DFT results

## AlB$_7$P$_8$ [Imm2]
LAK results
computed band gap: 0.35 eV

## NbMoN$_2$ [P3m1]
DFT-r2SCAN results
volume: 10.4 Å³/atom